Calculated properties

DFT-HSE06 gives TiSiO4 [Cmmm] an energy of formation of -2.9 eV/atom.
rev-vdW-DF2 predicts that SiSb2Te4 [R-3m] (R-3m order with 20% unlike pairs) has an energy of formation of 0.0 eV/atom.
r2SCAN+D3(BJ) gives MoS2 [P63mc] an energy of formation of -0.8 eV/atom. Experimentally, MoS2 (P63/mmc) has a formation enthalpy of -275 kJ/mol (298 K).
PET-MAD-S 1.6 (machine-learned potential) predicts that ScAl2BN4 [R3m] has an energy of formation of -1.2 eV/atom.
rev-vdW-DF2 predicts that Sn3Bi6Te11Se [Cm] has an energy of formation of -0.3 eV/atom.
TM gives Hf3SnC4 [Pm] (remark: doubtful: it includes the strain energy of another functional's geometry) an energy of formation of 0.1 eV/atom.
rSCAN gives Ag6BiPS6 [R3] an energy of formation of -0.2 eV/atom.
MS-B86bl predicts that CrMn2Ni [Fm-3m] (remark: doubtful) has an energy of formation of -0.1 eV/atom.
DFT-r2SCAN predicts that TiV3Pb2Ge2 [P3m1] has an energy of formation of 0.1 eV/atom.
r2SCAN+SOC gives Ta3V4 [I4/mmm] (remark: doubtful: it includes the strain energy of another functional's geometry) an energy of formation of 0.0 eV/atom.
DFT-r2SCAN predicts that Mg2PbZnTe4 [Cm] (remark: doubtful: it includes the strain energy of another functional's geometry) has an energy of formation of -0.7 eV/atom.
SevenNet-l3i5 (machine-learned potential) gives CsInCl3 [R-3] an energy of formation of -1.5 eV/atom.
DFT-PBEsol gives Nb6AlGa [Amm2] an energy of formation of -0.2 eV/atom.
DFT-HSE06 predicts that YAgCd [C2/m] (remark: doubtful: it relaxed to a cell whose proportions differ from the given one's by over 8%) has an energy of formation of -0.3 eV/atom.
SevenNet-l3i5 (machine-learned potential) gives Ti5S4Se6 [C2/m] (C2/m site ordering, fraction of unlike pairs = 53%) (remark: doubtful: it includes the strain energy of another functional's geometry) an energy of formation of -1.2 eV/atom.
PET-OMat-S (machine-learned potential) gives Sb2S2Se [Immm] an energy of formation of -0.2 eV/atom.